First-principles data

1. baddeleyite-type hafnia, Si-Ta pair (Si_{Hf}–Ta_{Hf}), charge +1, C1 symmetry, local vibrational mode: the highest of 2, mainly a stretch of O-Si: PBEsol at r2SCAN's lattice (remark: its lab check passed, but had no case like this) harmonic vibrational wavenumber 914 cm^-1
2. C2H6 adsorbed on bare Rh(111), coverage 1.01 per nm², intact: r2SCAN+rVV10 shortest interfacial H-Rh bond, adsorbate H to substrate Rh 2.24 Å, largest-magnitude change in C-H bond length on adsorption (signed) 0.018 Å, largest adsorption-induced change in C-C bond length -0.006 Å